Calculated properties

Within HSE06 hybrid DFT, a P-on-Si substitution neighboring a S-on-O substitution in α-quartz silicon(IV) oxide (charge 0, spin 1/2, about C1 symmetry, nucleus: S with 1 Si at 2.06 Å and 1 P at 2.23 Å, part of the defect, 2.23 Å from the atom with the most spin) (remark: this charge is never the stable one) is found to have a ³³S nuclear quadrupole coupling constant of 24.5 MHz, an electric field gradient asymmetry parameter of 0.37, an atomic spin population (Voronoi partitioning) of 0.348 electrons, an atomic s spin population ρ<sub>s</sub> (PAW sphere) of 0.012 electrons, a spin-up minus spin-down p occupation in the atom's PAW sphere of 0.226 electrons and a d-projected spin magnetization within the atom's PAW sphere of 0.004 electrons.